Within BEEF-vdW, a neutral Zn vacancy in BaRh2Zn [R3m] (32-atom cell) is found to have a density of states within about 0.4 eV of the Fermi level of 0.945 states/eV per atom. Within PBEsol, W at the Ta position (W_Ta) in orthorhombic Ta₂TiB₄ [Immm, no. 71] (site fraction 1/10) is found to have a density of states within about 0.4 eV of the Fermi level of 0.216 states/eV per atom.